Calculated properties

With r²SCAN, we obtain for a (11-20) slab of rhombohedral Al3InAsSb3 [R3m] (4.3 Å film) an ionization energy of 4.43 eV. With HSE06@PBE, we obtain for the (100) surface of Cd2ZnS2Se [I-4m2] (6.1 Å film) an ionization energy of 6.21 eV. Calculations on a (11-20) slab of norsethite BaMgC2O6 [R-3m] (5.1 Å film) with PBE+D3(BJ) yield an ionization energy of 6.34 eV. With GGA-PBE, we obtain for a (010) slab of monoclinic GeSi4C [Cm] (5.4 Å film) an ionization energy of 4.95 eV. Calculations on the (010) surface of CaC2-II [C2/c] (4.1 Å film) with GGA-PBE yield an ionization energy of 5.89 eV. With GGA-PBE, we obtain for a (110) slab of beta-YDS [C2/m] (16.3 Å film) an ionization energy of 6.31 eV. Calculations on an ultrathin sheet of trigonal ScGe2SbS5 [P3m1] (1 layer) with HSE (remark: doubtful) yield an ionization energy of 6.58 eV. With HSE, we obtain for a (100) slab of orthorhombic In3PAsSb [Imm2] (6.5 Å film) an ionization energy of 5.05 eV.